Calculated properties

[r2SCAN] VRhAs in Pnma, (210) surface, ending in As over V, from the bulk band edges: IP = 4.48 eV
[r2SCAN] Zn5TeSe4 in I-4m2, (1110) surface, ending in Zn5TeSe4 over Zn5TeSe4, from the bulk band edges: IP = 5.64 eV
[r²SCAN+rVV10] Nb2SiTe4 in P21/c, (001) surface plane, 2 Te termination above Nb2Si, from the bulk band edges: IP = 4.49 eV
[r²SCAN+rVV10] Ge4SeS3 in Pm, (103) surface, ending in Ge over half a plane of S, GeSe (out of GeSeS) and Ge, from the bulk band edges: IP = 4.77 eV
[r²SCAN+U] Sr3Cr2MoO9 in P-3m1, (10-11) surface, ending in CrO2 over SrO and MoO2, from the bulk band edges: IP = 4.91 eV
[HSE06] Dy2O2(CN2) in P-3m1, (10-10) surface, ending in half a plane of CN2 over DyO, from the bulk band edges (remark: 4f levels left out): IP = 6.55 eV
[HSE06] H4NaO8PS in P21, (001) surface plane, H termination above O, O and P, from the bulk band edges: IP = 8.23 eV
[HSE06] BaIr2Si9 in C2/c, (010) surface plane, a half-occupied layer of Si termination above Ba, from the bulk band edges: IP = 4.91 eV
[HSE06] Be4NaO7Sb in P63mc, (0001) surface plane, Be termination above NaO3, from the bulk band edges: IP = 6.70 eV
[r2SCAN] AsBSi2 in I-42d, (101) surface plane, a half-occupied layer of Si termination above As, from the bulk band edges: IP = 4.95 eV
[r²SCAN+U] Mg5Ni3O8 in R-3m, (01-12) surface, ending in Mg2Ni2O4 over Mg3NiO4, from the bulk band edges: IP = 5.17 eV
[HSE06] BaCu3InS4 in Ama2, (110) surface plane, 3 S termination above CuS, from the bulk band edges: IP = 5.45 eV
[r²SCAN+rVV10] Ba3OSb4 in P21/c, (011) surface plane, Sb termination above Sb and Sb, from the bulk band edges: IP = 3.65 eV
[HSE06] MnPSe3 in R-3, (01-12) surface plane, a half-occupied layer of Se termination above Mn, 2 Se and P, from the bulk band edges: IP = 5.84 eV
[HSE06] 2H-SeZn, (21-30) surface plane, SeZn termination above SeZn, from the bulk band edges: IP = 6.25 eV; vs observed: SeZn (F-43m): ionisation energy 6.76 eV
[HSE06] Ba2MoO5 in P1, (001) surface plane, O termination above Ba, O and Ba, from the bulk band edges: IP = 5.70 eV
[HSE06] PbGe(PO4)2 in C2/c, (100) surface, ending in half a plane of Pb over O, from the bulk band edges: IP = 6.87 eV
[r²SCAN+rVV10] Ba3I2S4 in C2/c, (001) surface plane, a half-occupied layer of S termination above I, S, 3 Ba, S, I and 2 S, from the bulk band edges: IP = 5.93 eV
[r2SCAN] CsF7Sb2 in C2/c, (100) surface plane, a half-occupied layer of F termination above SbF, from the bulk band edges: IP = 7.47 eV
[HSE06] CCoO3 in R-3c, (10-14) surface plane, O termination above CoCO, from the bulk band edges: IP = 7.52 eV
[r2SCAN] Ca2O4Ti in Fddd, (001) surface plane, 2 O termination above Ca2Ti, from the bulk band edges: IP = 6.87 eV
[r2SCAN] In3GaP4 in P-43m, (210) surface, ending in P over InGa, from the bulk band edges: IP = 5.14 eV
[HSE06] AuPO4 in C2/c, (110) surface, ending in half a plane of Au over 2 O, from the bulk band edges: IP = 9.01 eV
[r2SCAN] orthorhombic FeTe2, (100) surface plane, Te termination above Fe, from the bulk band edges: IP = 4.89 eV